Compound & Space group & Method & Computed energy gap [eV] \\
\hline
orthorhombic HfV₂TiO₈ & Cmm2, No. 35 & PBEsol & 0.00 \\